First-principles data

Crystal	System	Functional	Remark	Result
gaseous 2,4-dimethyl-1,3-pentadiene (Hdmpd)	C atom (bonded to 3 H and C; the higher in binding energy of 2 such), molecule in vacuo	RPBE ΔSCF on r2SCAN+rVV10 geometries	-	C 1s binding energy (referenced to the vacuum level, calibrated to one measured line) 290.43 eV; carbon 1s core-electron binding energy shift (ΔCEBE) from C bonded to 4 H in gaseous CH4 -0.41 eV
methylated amorphous SiO2 (a model of SiOCH), with 2.8 Si-CH3 and 1.4 OH per nm²	SiH2I2 adsorbed on a full inhibitor layer of (dimethylamino)trimethylsilane (bound by SiMe3(NMe2) + H* → SiC3H9* + C2H7N; 0.7 per nm²), 1.45 nm² cell, gas at 10 Pa	transition-state theory on HSE06-D3(BJ)//r2SCAN+rVV10	not checked against measurements; one patch of a glass that a learned potential made; the slab may have a lower form; with estimated vibrations	log10 of the equilibrium fractional coverage of the molecular (non-dissociated) precursor state at 400 °C, ignoring its reactions -8.0
the reaction cyclo[CH2CH2CH2CH2CH2CH]* → cyclo[CH2CH2CH2CH2CHCH]* + H* on Si-terminated hexagonal MoSi2(10-11)	-	RPBE//rev-vdW-DF2	-	forward barrier E_a,fwd, referenced to the adsorbed reactant 1.58 eV
interstitial hydrogen near the interface between GeO2 and Ge(001)	distance to interface 1 = 2.4 Å, in a-GeO2, CN(O) = 1 at q = +1, CN(O) = 1 at q = -1	HISS	one site in one model; the H stays a proton, with its electrons on the stack's own atoms; its depth differs with its charge; the same calculation in HSE06 missed its lab check	Hubbard U of the defect level, U_eff, with q = 0 as the middle charge state 0.25 eV
solid Sn(tBu)Cl3	crystal of discrete molecules packed in P21/m, 2 f.u. in the primitive cell	rev-vdW-DF2	-	average Sn–Cl bond length 2.383 angstrom; average Sn–C bond length 2.256 angstrom; nearest Cl–H distance between neighboring molecules 2.67 angstrom; nearest Cl–C distance between neighboring molecules 3.70 angstrom; shortest intermolecular d(H···H) 2.53 angstrom; nearest Sn–Cl distance between neighboring molecules 3.88 angstrom
(001)-oriented ferroelectric PbTiO3 film (P4mm) sandwiched between short-circuited TiN(001) electrodes	17 cation planes thick, ending in PbO, rock-salt TiN strained to fit the film, abrupt single-domain model	LDA on r2SCAN+rVV10 geometries	the same calculation in HSE06 missed its lab check; the electrode is strained by up to 8.1%; carriers spilled into the film in r2SCAN+rVV10, so barriers and fields reflect a pinned band edge, not the interface	Φ_n (P pointing away from the interface) -0.13 eV; Schottky barrier for electrons Φ_Bn (P toward the contact) -0.08 eV; hole barrier height for polarization directed away from the interface 1.76 eV; hole barrier Φ_h at the interface with positive bound polarization charge 1.71 eV
the Σ99 (771)[1-10] symmetric tilt grain boundary in fcc Cu	-	PBEsol + Landauer transport	the same calculation in r2SCAN missed its lab check; may depend on the cell's size	specific resistance 0.0812 fΩ m²; average electron reflection coefficient 8.68 %; areal Landauer conductance 1.069 ×10¹⁵ S/m²
β-Si3N4(0001) with 6.0 NH2 and 6.0 NH per nm²	band of the rock of NH2 bonded to Si (one mode per cell) at the reacting site after the step N-MoCl4* + NH3 → N-MoCl3(NH2)* + HCl (earlier: MoCl5 binds at N-H and loses Cl as HCl; one surface proton had also moved), 1.5 nm² cell	DFT-PBEsol	such values missed their lab check in r2SCAN+rVV10; the product may have lower forms; less sure, as it couples to atoms that were held	harmonic vibrational frequency 854 cm⁻¹
Cl on N's site in a stack of monoclinic ZrO2(010) between TiN(001) electrodes with 5.5 more O per nm²	in the electrode's outer plane at interface 1, at a site bonded to 5 Ti, 9.2×10¹³ per cm²	LAK	one site in one model	Bader partial charge of Cl -0.77 e
pristine Cu(111) against hydroxylated m-ZrO2(-111) carrying 4.5 μ-OH per nm²	initial uptake of HfCl4 after the inhibitor butylphosphonic acid (100 Pa; a layer with a one-molecule gap in each cell wherever it stays), gas-phase precursor at a pressure of 10 Pa	transition-state theory on optB88-vdW//r2SCAN+rVV10 (no better than guessing on published processes)	r2SCAN+rVV10 missed its lab check on sticking probabilities; first steps on ideal surfaces, not a film's selectivity; this approach missed its lab check on selectivity; uptake on Cu(111) is rough; uptake on ZrO2 is rough	base-10 logarithm of the uptake rate on Cu(111) relative to ZrO2 at 150 °C -7.7; base-10 logarithm of the uptake rate on Cu(111) relative to ZrO2 at 250 °C -6.3; base-10 logarithm of the uptake rate on Cu(111) relative to ZrO2 at 350 °C -5.3
amorphous HfO2 film surface with an areal OH density of 6.7/nm²	tetrakis(dimethylamido)hafnium adsorbed on a full inhibitor layer of 3-hexyne (bound by hexyne + H* → C6H11*; 2.5 per nm²), in-plane cell area 1.19 nm², pressure of the gas 10 Pa	transition-state theory on optB88-vdW//r2SCAN+rVV10	not checked against measurements; one patch of a glass that a learned potential made; with estimated vibrations	log10 of the equilibrium fractional coverage of the molecular (non-dissociated) precursor state at 250 °C, ignoring its reactions -6.3
gaseous InCl(OEt)	name: chloro(ethoxo)indium	PBE0-D3(BJ)//ωB97X-D3(BJ)	not checked against measurements	ionisation energy (vertical) 8.48 eV; vertical EA 2.20 eV; adiabatic electron affinity 2.86 eV; vertical detachment energy of the anion 3.25 eV
bare W(110)	O atom (bonded to Mo, and to 3 W of the surface) of intact adsorbed MoO2Cl2, coverage 0.88 per nm²	r2SCAN+rVV10	partly dissociated, with a bond stretched by over 18%; at best metastable, as a reacted form is lower	oxygen–molybdenum bond length 2.11 angstrom; distance from O to the nearest surface W atom 2.08 angstrom; d_max(O–W_surf) 2.20 angstrom; perpendicular height above the outermost heavy atom of the adsorbate-free substrate 1.4 angstrom
InCl3 on unpassivated, bare Mo(110)	coverage 0.89 per nm², reacted: split into In (on Mo) and 3 × Cl (on Mo), 3 In-Cl bonds opened	vdW-DF2	the same calculation in r2SCAN+rVV10 missed its lab check; counts from the monomer, though the vapour can be largely dimers	reactive adsorption energy from the gas (negative if exothermic) -5.04 eV
CoCp2 adsorbed on fluorinated α-Al2O3(0001), with 15.3 bridging F per nm²	coverage 0.73 × 10¹⁴ cm⁻², molecular state	HSE06-D3//r2SCAN+rVV10	not checked against measurements	electronic adsorption energy ΔE_ads, exothermic negative -0.50 eV
low-density a-InGaZnO4 (ρ = 5.24 g/cm³)	O atom (neighbours Ga at 1.84 Å (which has 4 O), Ga at 1.96 Å (5 O), In at 2.11 Å (5 O); 2.43 Å from the defect) at an O vacancy (charge +2; the missing O was bonded to 1 In, 1 Ga and 1 Zn; nearest metals In at 2.5 Å, Zn at 2.7 Å, Ga at 2.8 Å, Zn at 3.0 Å and In at 3.1 Å)	r2SCAN ΔSCF	not checked against measurements; a learned potential made the glass; without the cell's charged background, about 0.2 eV higher per unit of positive charge	ΔE_B(O 1s) with respect to the pristine-film O average 0.84 eV
WF6 + HCl → WClF5 + HF (gas-phase protonolysis)	-	ωB97X-D3(BJ)	-	distance between the newly bonded W and Cl atoms in the first product 2.26 angstrom; Mayer's bond order for the new tungsten-chlorine bond in the first-listed product 1.21; W Hirshfeld charge (first product) 0.91 e; H-F bond length in the second product (bond formed by the reaction) 0.93 angstrom; Mayer bond order of the new H-F bond in the second product 0.97
amorphous InZnO_x (In/Zn = 5/1)	In atom (bonded to 5 O; 3.26 Å from the defect) at interstitial H (charge +1; as a hydroxyl; nearest metals Zn at 2.6 Å, In at 2.7 Å, Zn at 2.8 Å, In at 2.9 Å and In at 3.2 Å)	DFT-r2SCAN	not checked against measurements; a learned potential made the glass; without the cell's charged background, about 0.2 eV higher per unit of positive charge; with the core hole its sign may differ	initial-state contribution to the In 1s binding energy shift from the average over In atoms in the defect-free film 0.21 eV; ΔE_B(In 1s, initial state) with respect to the same site in the defect-free cell 0.04 eV
4H-SiC	substitutional S impurity at the Si site (S(Si)), Si(k) site, total magnetization 1 μ_B (q = -1) and 0 μ_B (q = -2)	DFT-r2SCAN	one charge would lose its carrier to a band; such values missed their lab check	emission FWHM at 0 K for hole capture in charge state -2 0.33 eV
extra Al atom in organosilicate glass (SiCOH) with CH2 as a quarter of its bridges	q = +2, midgap Fermi level, mean over the most stable site in each supercell	DD-PBE0 on r2SCAN geometries	not checked against measurements; the glass is a bond-switching model	solution energy relative to an isolated Al atom 0.06 eV
gaseous GaO2	name: gallium dioxide	binary-encounter-Bethe (BEB) theory on Hartree-Fock orbitals with an ωB97M-V threshold	not checked against measurements	100 eV total electron ionisation (EI) cross-section 5.49 Å²; 200 eV total electron ionisation (EI) cross-section 4.85 Å²; 500 eV total electron ionisation (EI) cross-section 3.21 Å²; 1000 eV total electron ionisation (EI) cross-section 2.08 Å²
zinc-blende CdS	substitutional C impurity at the Cd site (C(Cd))	DFT-HSE06	-	q_max (stable charge states) 2 e; lower limit of the stable charge states 0.00 e
CH3Cl(ads) → CH3(ads) + Cl(ads) on Si-terminated RhSi(011) (MnP type, axes b < a < c)	-	harmonic transition-state theory on RPBE//rev-vdW-DF2	-	log10 of the forward rate constant in s⁻¹ at 200 °C 3.6; log10 of the forward rate constant in s⁻¹ at 300 °C 5.1; log10 of the forward rate constant in s⁻¹ at 400 °C 6.1; 300 °C reverse rate constant per site at unit coverages, log10(k/s⁻¹) -11.9; common logarithm of the reaction probability per molecule striking the surface from the gas at 300 °C -10.6
amorphous InZnO_x (In/Zn = 1/5)	O atom (bonded to 1 In and 3 Zn; 2.73 Å from the defect) at interstitial H (charge -1; as H on metal; nearest metals Zn at 1.6 Å, In at 2.1 Å, Zn at 2.6 Å, Zn at 3.2 Å and Zn at 3.2 Å)	DFT-r2SCAN	such values missed their lab check; a learned potential made the glass; usually not the lowest form at this charge	¹⁷O quadrupole coupling C_Q (eQV_zz/h) 1.93 MHz; η (EFG) 0.72
single gas-phase pair of neutral Br and Ta atoms	energies in the center-of-mass system, collision at zero impact parameter, lowest state found	scalar-relativistic r2SCAN	not checked against measurements	closest-approach distance at 300 eV 0.915 angstrom; closest-approach distance at 1000 eV 0.677 angstrom; closest-approach distance at 3000 eV 0.501 angstrom
removal of one neutral chlorine atom from RhCl2(OH)⁺ in vacuum to leave RhCl(OH)⁺	-	ωB97M-V//ωB97X-D3(BJ)	not checked against measurements	D(0 K) 2.10 eV
reaction Ir(MeCp)(chd)* → Ir(chd)* + (MeCp)* on Ir(111) precovered with 1.2 (MeCp) per nm²	1.61 nm² cell, chd: 1,3-cyclohexadiene	RPBE//rev-vdW-DF2	the path may rise further; any barrier to entering the layer is left out; only an estimate, as no saddle converged	transition-state level on the energy profile, with the gas-phase reactant as zero 2.61 eV
Pca2_1 HfO2 with 12.5 cat.% Al filling consecutive cation layers one by one along the a axis and compensating V_O on 3.12% of O sites	Hf28Al4O62 periodic cell, no epitaxial constraint, relaxed lattice	DFT (LDA)	not checked against measurements	calculated VBM–CBM gap (counting any defect levels) 4.09 eV
gas-phase reaction SiMe3(NiPr2) → SiHMe3 + iPrN=CMe2	-	transition-state theory on r2SCAN-D4//PBE0-D3(BJ)	not checked against measurements	log10 of the HPL rate constant k∞ in s⁻¹ at 200 °C -21.0; log10 of the HPL rate constant k∞ in s⁻¹ at 300 °C -15.1; log10 of the HPL rate constant k∞ in s⁻¹ at 400 °C -10.9
amorphous InGaO_x (In/Ga = 1/5)	O atom (bonded to 1 In and 2 Ga; 2.83 Å from the defect) at an O vacancy holding one H (charge -1; as H on metal; the missing O was bonded to 3 Ga; nearest metals Ga at 1.6 Å, In at 1.8 Å, Ga at 2.1 Å, Ga at 3.1 Å and Ga at 3.4 Å)	HSE06 on r2SCAN geometries	such values missed their lab check; a learned potential made the glass; metals trap two of the electrons, and in HSE06 such forms are almost never as stable as charge +1	¹⁷O quadrupole coupling C_Q (eQV_zz/h) -6.36 MHz
bare Co(0001)	ordered monolayer of the thiol C8H18S (R-SH → RS* + ½ H2, R = octyl)	BEEF-vdW on rev-vdW-DF2 geometries	this kind of calculation missed its lab check	most stable coverage by energy per molecule (among 3.81, 4.76 and 5.44) 3.81 molecules/nm²
diamond cubic Si	Te–C defect pair (Te(Si)–C(i)), charge +2, C1 symmetry, local vibrational mode: the highest of 5, mainly a stretch of Si-C	DFT-r2SCAN	-	Δω_harm (¹²C→¹³C at defect C) -25.5 cm⁻¹; Δω_harm (²⁸Si→³⁰Si, one Si at 1.80 Å from defect C) -5.9 cm⁻¹